First-principles data

Calculations on a Zn atom (bonded to 4 O; 3.98 Å from the defect) at an O vacancy holding one H (charge -1; as H on metal; the missing O was bonded to 3 In; nearest metals In at 1.6 Å, In at 1.9 Å, In at 2.1 Å, Zn at 3.0 Å and Zn at 3.3 Å) in low-density amorphous structure of InGaZnO4 at 4.75 grams per cubic centimetre with DFT-r2SCAN (remark: not checked against measurements; a learned potential made the glass; it may ionize in a larger cell; metals trap two of the electrons, and in HSE06 such forms are almost never as stable as charge +1; without the cell's charged background, about 0.2 eV higher per unit of positive charge; with the core hole its sign may differ) yield an initial-state Zn 1s core-level shift (CLS) from the mean Zn binding energy in the defect-free film of 0.01 eV and a Zn 1s binding energy shift without final-state effects, relative to the same atom in the absence of the defect of -0.07 eV.

With rev-vdW-DF2//r2SCAN+rVV10, we obtain for the reaction SiH4(g) → SiH3* + H* (dissociative adsorption) at the two atoms of one dimer (bare Si and bare Si) on clean Si(001)-2x1 with its in-plane lattice constant changed by +3.0% (2.51 nm² supercell) (remark: r2SCAN+rVV10 missed its lab check on barriers) an energy barrier measured from the adsorbed state of 0.23 eV, a relative energy of the transition state (zero = separated reactants) of -0.13 eV and a reverse activation barrier Ea(rev) of 1.98 eV.

With RPBE//r2SCAN+rVV10, we obtain for the etch step (*CH2)SiF2(CH3) + HF(g) + NH3(g) → *CH3 + NH3(g) + SiF3(CH3)(g) (HF breaking the last Si-C back bond, with NH3 as the proton's relay) on low-cristobalite SiO2(101) carrying 4.9 single silanol (≡Si–OH) sites per nm² (cell area 1.63 nm²) (remark: r2SCAN+rVV10 missed its lab check on barriers; a higher saddle may lie on the way; the saddle covers only a later part of the step) a transition state energy ETS referenced to the free reactants of 0.99 eV.

With CCSD(T)//ωB97X-D3(BJ), we obtain for the AsO2 + I⁻ channel of DEA to gaseous AsO2I (remark: not checked against measurements) a reaction threshold energy from thermochemistry at 0 K of -1.38 eV.

Calculations on a free-standing (110) film of 8 cation layers cut from tetragonal (P42/nmc) HfO2 (indexed on a 3.6 × 3.6 × 5.2 Å cell, with 2 H2O taken up on each face per 26 Å² cell) with r2SCAN+rVV10 (remark: not checked against measurements; only metastable; rough) yield an E(triplet) − E(singlet) of 5.7 eV.

With r2SCAN+rVV10//rev-vdW-DF2, we obtain for ScHBr2(ads) → ScBr2(ads) + H(ads) on Al3Sc(111) with mixed Al/Sc termination (remark: the same calculation in rev-vdW-DF2 missed its lab check) an intrinsic activation energy of the surface step, from the adsorbed reactant of 0.20 eV.

With harmonic transition-state theory on rev-vdW-DF2, we obtain for the reaction Ir(EtCp)(chd)* → Ir(cyclo[C(CHCH3)CHCHCHCH])(chd)* + H* on Ir(111) precovered with 1.2 (EtCp) per nm² (1.61 nm² cell, chd: 1,3-cyclohexadiene) (remark: this method missed its lab check on clean surfaces' barriers; may be too fast, as any rise to the separated fragments isn't counted) a 200 °C forward rate constant, log10(k/s⁻¹) of 5.8, a 300 °C forward rate constant, log10(k/s⁻¹) of 7.1 and a 400 °C forward rate constant, log10(k/s⁻¹) of 8.0.

Calculations on Al_Cu–Cu_i complex in Cu3Al (space group Pmmn, orthorhombic) (lowest-energy configuration of this type found, a < b) with r2SCAN + dilute-defect thermodynamics with r2SCAN vibrations (remark: not checked against measurements) yield a log₁₀ of the thermal-equilibrium defect concentration per lattice site at 400 °C at exact stoichiometry of -21.6, a base-10 logarithm of the equilibrium number of defects per lattice site at 400 °C in off-stoichiometric material with 0.2 at.% excess aluminum of -21.3 and a base-10 logarithm of the equilibrium number of defects per lattice site at 400 °C in off-stoichiometric material with 0.2 at.% excess copper of -21.9.

With rev-vdW-DF2, we obtain for the reaction MoOCl4* → MoOCl3* + Cl* on Mo(321) (remark: this method missed its lab check; it probably has a faster way to split; further bonds break past the saddle) an intrinsic activation energy of the surface step, from the adsorbed reactant of 0.08 eV and a TS energy vs. gas-phase reactant of -6.79 eV.

With rev-vdW-DF2//r2SCAN+rVV10, we obtain for AlMe3 adsorbed on amorphous Al2O3 with 7.2 OH per nm² (molecular adsorption, coverage 0.90 nm⁻²) (remark: not checked against measurements; one small patch, and a learned potential made the glass; counts from the monomer, though the vapour can be largely dimers; the surface is metastable, as it has a lower form; at best metastable, as a reacted form is lower in r2SCAN+rVV10; a bond of the surface opens) an adsorption energy E_ads (negative = exothermic) of -1.60 eV.

Calculations on a suspended 0.44 nm diameter [2-1-10]-oriented nanowire of Ru (space group P63/mmc, hexagonal) (longitudinal transport at 300 K, 3 atoms per period) with PBEsol on rescaled r2SCAN geometries (remark: not checked against measurements) yield a ballistic electrical conductance for a chemical potential shift of -0.2 eV of 3.90 G₀, a ballistic electrical conductance for a chemical potential shift of -0.1 eV of 2.93 G₀, a ballistic electrical conductance for a chemical potential shift of +0.1 eV of 3.70 G₀ and a ballistic electrical conductance for a chemical potential shift of +0.2 eV of 5.03 G₀.

Calculations on a Zn atom (bonded to 4 O; 3.57 Å from the defect) at interstitial H (charge -1; as H on metal; nearest metals Zn at 1.7 Å, Zn at 1.8 Å, In at 2.7 Å, Zn at 2.7 Å and Zn at 2.9 Å) in amorphous In-Zn oxide (In:Zn = 1:3) with DFT-r2SCAN (remark: not checked against measurements; a learned potential made the glass; usually not the lowest form at this charge; without the cell's charged background, about 0.2 eV higher per unit of positive charge; with the core hole its sign may differ) yield an initial-state Zn 1s core-level shift (CLS) from the mean Zn binding energy in the defect-free film of -0.48 eV and a Zn 1s binding energy shift without final-state effects, relative to the same atom in the absence of the defect of 0.04 eV.